DFT results

Co substituting for Si at the (112)[1-10] symmetric tilt grain boundary in C11b MoSi2, 1.22 solute atoms per nm² by PBEsol (remark: not checked against measurements) → lowest segregation energy relative to the same kind of site in bulk MoSi2 (negative if bound) -1.43 eV